First-principles data

Formula; Space group; System; Method; Remark; Result
Ru(0001) with 1.0 Cl per nm² on its terrace; -; etch step *RuOCl + *Cl → RuOCl2(g) (the Ru is an adatom, and takes Cl from the terrace), 1.01 nm² cell; rev-vdW-DF2//r²SCAN+rVV10; "not checked against measurements; a higher saddle may lie on the way; its electronic state is in doubt; the open-shell product is less sure"; E_a,overall (largest rise from any state to a later one, incl. desorption) 5.63 eV
cleavage of the Ga(OAc)2–OAc bond in gas-phase Ga(OAc)3; -; -; B2GP-PLYP-D3(BJ)//ωB97X-D3(BJ); not checked against measurements; bond dissociation energy (BDE) at 0 K 4.64 eV
BCl3/Rh(111); -; -; rev-vdW-DF2; -; "d(Cl_ads–Rh_surf), shortest 2.56 Å; d(B_ads–Rh_surf), shortest 2.04 Å; Cl–B bond distance in the adsorbate 1.89 Å"
non-polar orthorhombic (Pbcn) HfO2 with La on 12.5% of the cation sites and compensating vacancies on 3.12% of the O sites; -; stress-free, one quasi-random Hf28La4O62 cell; HSE06 on r²SCAN+rVV10 geometries; not checked against measurements; calculated band gap (counting any defect levels) 5.14 eV
amorphous In-Ga-Zn oxide (In:Ga:Zn = 2:1:2); -; "H atom (neighbours In at 1.74 Å (which has 4 O); nearest O at 2.67 and 2.82 Å) at an O vacancy holding one H (charge -1; as H on metal; the missing O was bonded to 3 In; nearest metals In at 2.1 Å, In at 2.1 Å, In at 2.2 Å, Ga at 3.3 Å and In at 3.3 Å)"; DFT-r2SCAN; "such values missed their lab check, which had only other elements; a learned potential made the glass; metals trap two of the electrons, and in HSE06 such forms are almost never as stable as charge +1"; "²H NMR quadrupolar coupling parameter C_Q 0.061 MHz; electric field gradient asymmetry parameter 0.06"
gaseous ZrCl3(NHtBu); -; name: (tert-butylamido)trichlorozirconium; ωB97M-V//ωB97X-D3(BJ); -; "Zr 4d contribution to the orbital occupied by the extra electron at the optimized anion geometry 76 %; Cl 3p contribution to the orbital occupied by the extra electron at the optimized anion geometry 10 %; Zr 5s contribution to the orbital occupied by the extra electron at the optimized anion geometry 4 %; contribution from outside the free atoms' occupied shells to the extra electron's orbital in the optimised anion 7 %; r.m.s. radius of the attached electron's orbital in the geometry-optimised anion 1.6 Å"
C; #227; substitutional Ti impurity, neutral; DFT-HSE06; from a small supercell, whose images affect the defect strongly; "minimum principal value of the onsite force-constant tensor Φ_ii of the titanium atom 20.3 eV/Å²; on-site force constant of Ti along the intermediate principal axis 60.5 eV/Å²; on-site spring constant k_max of titanium in the direction of greatest stiffness 60.5 eV/Å²"
clean (100)-oriented TiN surface; -; Si atom (bonded to 3 H and Si, and to N of the surface) of intact adsorbed Si2H6, coverage 0.86 per nm²; r²SCAN ΔSCF on r²SCAN+rVV10 geometries; not checked against measurements; "vacuum-referenced Si 2p3/2 binding-energy shift (work function of the adsorbate-free surface added) vs. gas-phase Si2H6 (Si bonded to 3 H and Si) -2.45 eV; Si 2p3/2 core-level shift in the initial-state approximation (referenced to Si bonded to 3 H and Si in gas-phase Si2H6, with the pre-adsorption work function added) 0.27 eV; ΔBE_final-state(Si 2p3/2) relative to Si bonded to 3 H and Si in Si2H6(g) after adding Φ of the adsorbate-free surface -2.72 eV"
bare (110)-oriented tungsten surface; -; "Ta atom (in Cl4Ta; bonded to 4 Cl, and to 4 W of the surface) of reacted TaCl5 (split into Cl4Ta (on W) and Cl (on W)), coverage 0.88 per nm²"; RPBE ΔSCF on r²SCAN+rVV10 geometries; "not checked against measurements; other products may be lower; less sure for a transition metal in a compound"; Ta 4f7/2 CLS relative to Ta coordinated to 5 Cl in an isolated TaCl5 molecule, with the pre-adsorption surface work function added -5.10 eV
Si(110) surface with each outermost Si atom capped by one H atom; -; reacted XeF2 (split into Xe (with no bond to the surface) and 2 × F (on Si)), coverage 0.80 per nm²; r²SCAN on r²SCAN+rVV10 geometries; other products may be lower; ΔE_vac (adsorbate-covered minus adsorbate-free surface) 0.31 eV
amorphous Si3N4 with 4.3 NH2 and 4.3 NH per nm²; -; "reaction N-H* + HfCp(NMe2)3 → N-Hf(C5H5)(NMe2)2* + HNMe2 (HfCp(NMe2)3 = (cyclopentadienyl)tris(dimethylamido)hafnium) at a full inhibitor layer of trichloro(propyl)silane (bound by Si(nPr)Cl3 + H* → SiC3H7Cl2* + HCl; 2.6 per nm²), 1.16 nm² cell, gas at 10 Pa"; transition-state theory on r²SCAN+rVV10; "not checked against measurements; from a constrained structure, not a true saddle; its edge-sharing tetrahedra may be unusually reactive; one patch of a glass that a learned potential made; the final products' energy is unknown; the slab has a lower form; with estimated vibrations"; "common logarithm of the net per-site reaction rate in s⁻¹ at 150 °C, competition from other reactions ignored -35.7; common logarithm of the net per-site reaction rate in s⁻¹ at 250 °C, competition from other reactions ignored -29.7; common logarithm of the net per-site reaction rate in s⁻¹ at 350 °C, competition from other reactions ignored -25.6"
amorphous Al2O3 film on amorphous InGaZn4O7; -; "O atom (bonded to 3 Al at 1.79 to 1.93 Å; 3.6 Å into the amorphous Al2O3 from the interface) in a stack"; PBEsol ΔSCF on HSE06 geometries; "atoms' shifts narrowly missed their lab check; one small model of the interface; includes this model's interface dipole"; "O 1s BE shift (reference: mean peak position inside the amorphous InGaZn4O7 film) 0.70 eV; initial-state shift ΔE_B of the O 1s level relative to its mean in the interior of the amorphous InGaZn4O7 -0.56 eV; final-state screening component of the O 1s XPS shift from the mean line in the bulk-like region of the amorphous InGaZn4O7 1.26 eV"
initially bare bixbyite-type In2O3(111) after O → 2 F exchange at 6.8 O sites per nm²; -; reaction O(surface) + 2 HF(g) → 2 F(surface) + H2O(g), 1.78 nm² cell; r²SCAN+rVV10; "not checked against measurements; a rebuilt layer, which a real surface needn't reach"; "mean reaction energy between zero coverage and this coverage -1.71 eV; average ΔE of reaction over the coverage range from 5.1 per nm² to the present coverage -1.56 eV"
electron-attachment-induced cleavage of vapor-phase LaCl3 into neutral LaCl2 and the atomic chlorine anion; -; -; ωB97M-V//ωB97X-D3(BJ); not checked against measurements; E_th (thermochemical, 0 K) 1.81 eV
V_O with added Cl near the a-SiO2/a-InGaZnO4 interface; -; 1.2 Å into the amorphous InGaZnO4 from interface 2; DFT-HSE06; "one site in one model; shallow levels aren't counted"; most stable charge state over the full E_F range of the a-InGaZnO4 bandgap 1 e
a-InGaZnO4 (low density, 4.75 g/cc); -; O atom (bonded to 1 In, 1 Ga and 1 Zn at 1.88 to 2.25 Å), defect-free, quenched sample 3; LAK on r²SCAN geometries; "such values missed their lab check; a learned potential made the glass"; nuclear quadrupole coupling constant C_Q of ¹⁷O 3.57 MHz